a short-circuited W(110)/ZrO$_2$(001)/W(110) capacitor with a polar Pca2_1 film (8 cation planes thick, bcc W strained to fit the film, abrupt single-domain model, polarization counted from cubic fluorite, with 1/2 O removed and 1/2 F added for each outermost cation at its top interface, polarized toward the top interface, at the interface that the polarization points away from) was studied in r²SCAN+rVV10 (remark: not checked against measurements), where its areal density of O(film)–W(electrode) contacts equals 17.5 per nm², its shortest O(film)–W(electrode) distance equals 2.04 angstrom, its average O(film)–W(electrode) contact distance equals 2.16 angstrom, its areal density of Zr(film)–W(electrode) contacts equals 28.8 per nm², its shortest Zr(film)–W(electrode) distance equals 2.98 angstrom and its average Zr(film)–W(electrode) contact distance equals 3.45 angstrom.
a short-circuited W(110)/Hf$_{0.5}$Zr$_{0.5}$O$_2$(001)/W(110) capacitor with a polar Pca2_1 film (8 cation planes thick, ordered alloy, bcc W strained to fit the film, abrupt single-domain model, polarization counted from cubic fluorite, with Mo in place of the metal of the electrode's first plane at its top interface, polarized toward the top interface, at the interface that the polarization points away from) was studied in r²SCAN+rVV10 (remark: not checked against measurements), where its areal density of O(film)–W(electrode) contacts equals 18.9 per nm², its shortest O(film)–W(electrode) distance equals 2.06 angstrom, its average O(film)–W(electrode) contact distance equals 2.18 angstrom, its areal density of Zr(film)–W(electrode) contacts equals 13.9 per nm², its shortest Zr(film)–W(electrode) distance equals 2.94 angstrom and its average Zr(film)–W(electrode) contact distance equals 3.41 angstrom.